Computed values

crystal; case; functional; remark; distance of the departing oxygen atom from the attacked zirconium atom [Å]; d(Zr–N) between the attacked atom and the N from the molecule [Å]; d(N_molecule–H_transferred) [Å]; leaving O–transferred H separation [Å]
amorphous ZrSiO4; reaction Zr-O + NH3 → Zr-NH2 + H-O of one molecule with one Zr-O bond, at one 1.98 Å bond picked for a low transition state, with the attacked Zr bonded to 6 O, and the leaving O to 2 Zr at an angle of 103° to the bond, with the molecule beside it, before it reacts; r²SCAN+rVV10; "a learned potential made the glass; other bonds change too"; 1.97; 2.34; 1.03; 2.75